Simulation summary

BaSr2MgAg2 in I4mm | HISS | calculated band gap: 0.00 eV
NiSn2 in Pnnm | r²SCAN | density of states within about 0.2 eV of the Fermi level: 0.397 states/eV per atom